| Crystal | System | Method | Remark | Hf-177 isotropic HFCC [MHz] | b(¹⁷⁷Hf) in A∥ = a + 2b [MHz] |
|---|---|---|---|---|---|
| monoclinic hafnia | ruthenium at an interstitial site, charge +1, spin 1/2, about Ci symmetry, nucleus: Hf with 7 O at 2.07 to 2.26 Å and 1 Ru at 2.52 Å, 2.52 Å from the atom with the most spin, mean of 2 alike | HSE | hardly checked against measurements for such a metal; the isotropic part lacks core polarization | -1.79 | 0.28 |